With TASK on r2SCAN+rVV10 geometries, we obtain for 2H-MoS2 (P63/mmc) substitutionally doped with tellurium to 3.7×10²⁰ cm⁻³ (1% of the sulfur sites) (bulk layered crystal, periodic array of neutral dopants, at the undoped r2SCAN+rVV10 lattice, no spin-orbit coupling) (remark: not checked against measurements) an energy of the conduction valley at K relative to the valley between Γ and K (undoped host) of -0.072 eV and a change on doping in the energy of the conduction valley at K relative to the valley between Γ and K of 0.027 eV.